DFT-r2SCAN gives an O atom (bonded to 2 In and 2 Zn; 3.05 Å from the defect) at an O vacancy holding one H (charge +1; as H on metal; the missing O was bonded to 2 In and 2 Zn; nearest metals Zn at 1.9 Å, In at 2.1 Å, In at 2.3 Å, Zn at 2.9 Å and Zn at 3.5 Å) in a-In-Zn-O (cation ratio In:Zn = 1:2) (remark: not checked against measurements; a learned potential made the glass; without the cell's charged background, about 0.2 eV higher per unit of positive charge; with the core hole its sign may differ) an initial-state O 1s binding energy relative to the average for oxygen in the defect-free film of 0.33 eV and an O 1s BE shift (initial state only, same atom, defective minus pristine) of 0.26 eV.
rev-vdW-DF2 predicts that CNH2* → NH2* + C* on Co(0001) (remark: not checked against measurements) has an energy change of the surface reaction, each species adsorbed on its own of 0.39 eV.
HSE06 on r2SCAN geometries predicts that an O atom (bonded to 3 In; 3.85 Å from the defect) at interstitial H (charge -1; as H on metal; nearest metals Ga at 1.6 Å, Zn at 1.7 Å, Ga at 3.1 Å, Ga at 3.1 Å and Ga at 3.1 Å) in a-InGaZnO4 (low density, 5.53 g/cc) (remark: such values missed their lab check; a learned potential made the glass; usually not the lowest form at this charge) has a C_Q(¹⁷O) of 2.70 MHz.
r2SCAN on r2SCAN+rVV10 geometries gives one Ne atom in hydrogenated amorphous silicon, with 10% H (modelled as H12Si108) (at one cell's bottleneck, in a ring of 9 Si atoms, centred 2.25 Å from the nearest atom of the undisturbed glass, closest contact Ne to Si 2.47 Å) (remark: not checked against measurements; a learned potential made the glass) an overall permeation barrier along the optimal minimum-energy path (MEP) through the glass, referenced to the isolated gas species of 2.75 eV and a diffusion barrier (highest point on the lowest-barrier path through the glass, relative to the lowest-energy site) of 2.71 eV.
HISS gives the point defect Si_i in β-silicon nitride (net spin 0 μB at charge +2 and 1 μB at charge +1) (remark: such values missed their lab check) a vertical emission energy for radiative capture of an electron by the defect in charge state +2 of 3.20 eV, a vertical absorption energy for exciting an electron from the defect at charge +1 to the conduction band of 4.83 eV, a vertical luminescence energy for valence-band hole capture, initial defect charge +1 of 1.80 eV and a vertical optical ionization energy, hole to the valence band, initial charge state +2 of 3.43 eV.
transition-state theory on optB88-vdW//r2SCAN+rVV10 (no better than guessing on published processes) gives the initial uptake of tetraisopropoxohafnium with no inhibitor on bare copper(111) versus amorphous Al2O3, OH coverage 7.2 nm⁻² (precursor at 10 Pa) (remark: r2SCAN+rVV10 missed its lab check on sticking probabilities; first steps on ideal surfaces, not a film's selectivity; one patch of a glass that a learned potential made; the limits are for a further step that takes 1 s or no time; the slab has a lower form; this approach missed its lab check on selectivity; uptake on Al2O3 may be too high; uptake on Cu(111) may be too high) a lower bound on log10 of the ratio of uptake rates, Cu(111) to Al2O3, at 250 °C of -1.0, a lower bound on log10 of the ratio of uptake rates, Cu(111) to Al2O3, at 350 °C of -2.1, an upper limit of log10 of the uptake rate on Cu(111) over that on Al2O3 at 250 °C of 0.0 and an upper limit of log10 of the uptake rate on Cu(111) over that on Al2O3 at 350 °C of -0.1.
r2SCAN ΔSCF on r2SCAN+rVV10 geometries gives an N atom (in C2H6N; bonded to 2 C, and to Hf of the surface) of reacted SiMe2(NMe2)2 (split into C4H12NSi (on Hf and O) and C2H6N (on Hf)) on bare monoclinic HfO2(-111) (coverage 0.76 per nm²) (remark: not checked against measurements; other products may be lower) a N 1s BE shift referenced to N attached to 2 C and one Si in BDMADMS vapor of -1.27 eV, a ΔBE_initial(N 1s) vs. N bonded to 2 C and Si in SiMe2(NMe2)2(g) of 0.39 eV and a final-state term of the N 1s CLS vs N bonded to 2 C and Si in SiMe2(NMe2)2(g) of -1.66 eV.
ωB97M-V//ωB97X-D3(BJ) predicts that the gas-phase ion-pair formation e⁻ + ZnMe(NSi2H6) → Zn(NSi2H6)⁻ + CH3⁺ + e⁻ (remark: not checked against measurements) has a reaction threshold energy from thermochemistry at 0 K of 10.89 eV.
transition-state theory on r2SCAN+rVV10 gives the reaction SiH(NMe2)3 → Si(NMe2)3* + H* (SiH(NMe2)3 = tris(dimethylamino)silane) at a full inhibitor layer of (dimethylamino)trimethylsilane (bound by SiMe3(NMe2) → SiC5H14N* + ½ H2; 2.0 per nm²) on clean (110) surface of tungsten (1.48 nm² cell, gas at 10 Pa) (remark: not checked against measurements; from a constrained structure, not a true saddle; with estimated vibrations) an Arrhenius activation energy at 250 °C, relative to the adsorbed state of 1.55 eV, a log10 A (s⁻¹), reaction from the adsorbed state, 250 °C of 10.3, a lg(k/s⁻¹) for the reaction starting from the adsorbed state, 250 °C of -4.6 and a log10 of the reaction probability at 250 °C of -18.1.
DFT-r2SCAN gives the N_O defect in a-In-Ga-O (In/Ga = 3/1) (at an O site originally bonded to Ga at 1.81 Å, Ga at 1.99 Å, In at 2.10 Å) (remark: a learned potential made the glass; not checked against measurements, and a related check on crystals missed; a single hole may be bound too weakly; one site in one model) a (+/0) donor level below the conduction band of -0.06 eV and a (+/0) donor level above the valence band of 1.37 eV.
rev-vdW-DF2//r2SCAN+rVV10 predicts that CF4 on unpassivated MgO(100) (coverage 0.71 per nm², intact) (remark: not checked against measurements) has an energy of adsorption, negative when adsorption is favorable of -0.15 eV.
B3LYP-D4/C-PCM gives the aqueous oxidation of the Si-Si bond of SiH2(OH)-SiH2PH2 (a cluster model of phosphorus-doped silicon) by H2O2 (3 further explicit waters, etchant at 1 mol/L, multistep oxidation) (remark: this method missed its lab check) a Gibbs free energy increase at 25 °C between the two points that define the ωB97M-V barrier of 80.3 kJ/mol.
DFT-r2SCAN gives an O atom (bonded to 1 In, 1 Ga and 1 Zn at 1.83 to 2.10 Å) in amorphous In-Ga-Zn oxide (In:Ga:Zn = 2:2:1) (defect-free, quenched sample 2) (remark: such values missed their lab check; a learned potential made the glass) a C_Q(¹⁷O) of 3.67 MHz and an EFG tensor asymmetry of 0.54.
PBE0-D3(BJ) gives the gas-phase reaction Si(iPr)(NMe2)3 → SiH(NMe2)3 + propene a transition-state imaginary wavenumber (magnitude) of 592 cm⁻¹, a C···H separation in the TS structure for the bond undergoing scission of 1.702 angstrom, a Si···C separation in the TS structure for the bond undergoing scission of 2.301 angstrom and an interatomic distance between silicon and hydrogen in the transition state, for the bond that forms of 1.598 angstrom.
harmonic transition-state theory on rev-vdW-DF2 gives loss of one H atom from adsorbed AlHBr2 to the surface, forming AlBr2* and H*, on Al-terminated Al3Ti(110) (remark: this method missed its lab check on barriers) a log₁₀ of the forward rate constant k_f (s⁻¹) at 200 °C of 9.6, a log₁₀ of the forward rate constant k_f (s⁻¹) at 300 °C of 10.3, a log₁₀ of the forward rate constant k_f (s⁻¹) at 400 °C of 10.8, a log₁₀(k_−1/s⁻¹), reverse step, per site with θ = 1 for each reacting adsorbate, T = 300 °C of 10.2 and a log10 of the reaction probability per incident gas molecule at 300 °C of 0.0.
DFT-r2SCAN gives a Ga atom (bonded to 4 O; 3.80 Å from the defect) at an O vacancy (charge 0; the missing O was bonded to 3 In and 1 Zn; nearest metals In at 1.7 Å, In at 2.1 Å, Zn at 2.3 Å, In at 2.4 Å and Zn at 3.3 Å) in amorphous mixed oxide of indium, gallium and zinc in the atomic proportions 4:1:1 (remark: such values missed their lab check; a learned potential made the glass; it may ionize in a larger cell) a ⁷¹Ga quadrupole coupling constant (C_Q) of -24.6 MHz and an EFG tensor asymmetry of 0.74.